Simulation summary

Compound & Space group & Case & Theory & Result \\
\hline
YNiCu & Pmma & (110) surface, 9.4 Å film & WC & work function φ 2.90 eV \\
CoPTe & Pmn21 & neutral Te-on-P antisite, 24-atom cell & r2SCAN & mean outward relaxation of the nearest neighbours around the defect 0.147 Å; largest displacement of a host atom 0.238 Å \\
ScIr₂Ga₄(0001) surface & R3̄m, no. 166 & 13.8 Å thick film & TASK & DOS within ~0.2 eV of EF 0.448 states/eV per atom \\
YFeO₃ orthoferrite(100) surface & - & 5.5 Å thick film & PBEsol & nearest-neighbor distance averaged over all atoms 1.923 Å; film thickness measured between the outermost atomic centers 4.567 Å; min. internuclear distance 1.816 Å \\
scheelite-type BaWO4 & I41/a & neutral F interstitial, 24-atom cell & PBEsol & total spin moment per cell 1 μ_B; maximum local spin moment 0.457 μ_B \\
YPdAu₄ & R3m, no. 160 & In_Au defect (6-fold site), 1 out of 16 & r2SCAN & DOS within ~0.4 eV of EF 0.411 states/eV per atom \\
Hf6CuTe2 & - & (10-10) film, about 13 Å thick (on the ordered crystal's own axes), with Ti for the outermost Hf & HISS & net magnetic moment μ 0.28 μB per atom \\
Y₂Mn₂ReNiSi₄ & I4̄, no. 82 & - & HSE06 & DOS within ~0.4 eV of EF 0.304 states/eV per atom; spin polarisation near the Fermi level -6.70 %; maximum local spin moment 4.077 μ_B; ΔE_mix vs. P4̄m2 Y₂Mn₃NiSi₄ and P4̄m2 Y₂Re₃NiSi₄ -22.59 meV/atom \\